Computed values

In the lab, U3Si (phase not stated) shows a band gap of 0 eV (metallic, no gap). According to r2SCAN, U3Si in P63/mmc has a theoretical energy gap of 0.0 eV.